DFT results

CaAuAl (Pnma) (r2SCAN structure, axes b < a < c) was studied in DFT-PBEsol, where its G/A (ballistic) across (001) equals 0.362 ×10¹⁵ S/m², its G/A (ballistic) across (100) equals 0.319 ×10¹⁵ S/m², its G/A (ballistic) across (010) equals 0.417 ×10¹⁵ S/m², its G/A (ballistic) across (110) equals 0.401 ×10¹⁵ S/m², its G/A (ballistic) across (101) equals 0.354 ×10¹⁵ S/m² and its G/A (ballistic) across (011) equals 0.421 ×10¹⁵ S/m².
hexagonal InPd2La (P63/mmc, hexagonal) (structure optimized with r2SCAN) was studied in r²SCAN with spin–orbit coupling, where its G/A (ballistic) across (0001) equals 0.346 ×10¹⁵ S/m², its G/A (ballistic) across (10-10) equals 0.582 ×10¹⁵ S/m², its G/A (ballistic) across (11-20) equals 0.573 ×10¹⁵ S/m² and its G/A (ballistic) across (10-11) equals 0.558 ×10¹⁵ S/m².
Within LAK, orthorhombic Al3Pt5 (Pbam, orthorhombic) (r2SCAN cell and atomic positions, with b > a > c) is found to have a G/A (ballistic) across (111) of 0.350 ×10¹⁵ S/m².
BiReO4 (Cmcm) (r2SCAN structure, axes a < c < b) was studied in DFT-PBEsol, where its G/A (ballistic) across (111) equals 0.439 ×10¹⁵ S/m².
cubic RuLu (Pm-3m, cubic) was studied in TASK (remark: not checked against measurements), where its G/A (ballistic) across (001) equals 0.972 ×10¹⁵ S/m², its G/A (ballistic) across (110) equals 1.09 ×10¹⁵ S/m², its G/A (ballistic) across (111) equals 1.12 ×10¹⁵ S/m² and its orientation-averaged ballistic conductance per unit area equals 1.07 ×10¹⁵ S/m².
orthorhombic PdLa (Cmcm, orthorhombic) (at the r2SCAN equilibrium geometry, lattice constants ordered a < c < b) was studied in LAK, where its G/A (ballistic) across (001) equals 0.713 ×10¹⁵ S/m², its G/A (ballistic) across (100) equals 0.543 ×10¹⁵ S/m², its G/A (ballistic) across (010) equals 0.487 ×10¹⁵ S/m², its G/A (ballistic) across (110) equals 0.556 ×10¹⁵ S/m², its G/A (ballistic) across (101) equals 0.669 ×10¹⁵ S/m² and its G/A (ballistic) across (011) equals 0.678 ×10¹⁵ S/m².
Sc2Rh5GaB2 (P4/mbm) (r2SCAN structure) was studied in LAK, where its G/A (ballistic) across (001) equals 0.324 ×10¹⁵ S/m², its G/A (ballistic) across (100) equals 0.200 ×10¹⁵ S/m², its G/A (ballistic) across (110) equals 0.188 ×10¹⁵ S/m², its G/A (ballistic) across (101) equals 0.317 ×10¹⁵ S/m² and its G/A (ballistic) across (111) equals 0.310 ×10¹⁵ S/m².
C14 Os2Zr (structure optimized with r2SCAN) was studied in DFT-r2SCAN, where its G/A (ballistic) across (0001) equals 0.573 ×10¹⁵ S/m², its G/A (ballistic) across (10-10) equals 0.395 ×10¹⁵ S/m², its G/A (ballistic) across (11-20) equals 0.402 ×10¹⁵ S/m² and its G/A (ballistic) across (10-11) equals 0.454 ×10¹⁵ S/m².
L12 GaPt3 (Pm-3m, cubic) (structure optimized with r2SCAN) was studied in DFT-r2SCAN (remark: the lattice has imaginary phonons at 295 K in one or more functionals), where its G/A (ballistic) across (001) equals 0.678 ×10¹⁵ S/m², its G/A (ballistic) across (110) equals 0.655 ×10¹⁵ S/m² and its G/A (ballistic) across (111) equals 0.673 ×10¹⁵ S/m².
SnP (I4mm) (r2SCAN structure) was studied in DFT-PBEsol, where its G/A (ballistic) across (001) equals 0.235 ×10¹⁵ S/m², its G/A (ballistic) across (100) equals 0.782 ×10¹⁵ S/m², its G/A (ballistic) across (110) equals 0.675 ×10¹⁵ S/m², its G/A (ballistic) across (101) equals 0.666 ×10¹⁵ S/m² and its G/A (ballistic) across (111) equals 0.632 ×10¹⁵ S/m².
orthorhombic RhYGe (Pnma, orthorhombic) (r2SCAN-relaxed structure, b < a < c) was studied in DFT-r2SCAN, where its G/A (ballistic) across (111) equals 0.360 ×10¹⁵ S/m².
L21 GaNi2Sc (structure optimized with r2SCAN) was studied in r²SCAN with spin–orbit coupling, where its G/A (ballistic) across (001) equals 0.756 ×10¹⁵ S/m², its G/A (ballistic) across (110) equals 0.862 ×10¹⁵ S/m² and its G/A (ballistic) across (111) equals 0.930 ×10¹⁵ S/m².
cubic SnNi4Lu (F-43m, cubic) (structure optimized with r2SCAN) was studied in LAK, where its G/A (ballistic) across (001) equals 0.467 ×10¹⁵ S/m², its G/A (ballistic) across (110) equals 0.495 ×10¹⁵ S/m² and its G/A (ballistic) across (111) equals 0.505 ×10¹⁵ S/m².
C14 Laves phase Na2Cs (P63/mmc, hexagonal) (structure optimized with r2SCAN) was studied in LAK, where its G/A (ballistic) across (0001) equals 0.166 ×10¹⁵ S/m², its G/A (ballistic) across (10-10) equals 0.196 ×10¹⁵ S/m², its G/A (ballistic) across (11-20) equals 0.196 ×10¹⁵ S/m² and its G/A (ballistic) across (10-11) equals 0.211 ×10¹⁵ S/m².
Within DFT-r2SCAN, orthorhombic La4C2Br5 (Immm, orthorhombic) (structure optimized with r2SCAN, axes chosen so that c > b > a) (remark: without dispersion, so weakly bound layers or chains may lie too far apart) is found to have a G/A (ballistic) across (001) of 0.0117 ×10¹⁵ S/m², a G/A (ballistic) across (100) of 0.194 ×10¹⁵ S/m², a G/A (ballistic) across (010) of 0.0536 ×10¹⁵ S/m², a G/A (ballistic) across (110) of 0.175 ×10¹⁵ S/m², a G/A (ballistic) across (101) of 0.190 ×10¹⁵ S/m² and a G/A (ballistic) across (011) of 0.0490 ×10¹⁵ S/m².
HfPdSi (Pnma) (r2SCAN structure, axes b < a < c) was studied in DFT-r2SCAN (remark: its Fermi surface is small, so slight doping could change this greatly), where its G/A (ballistic) across (111) equals 0.0503 ×10¹⁵ S/m².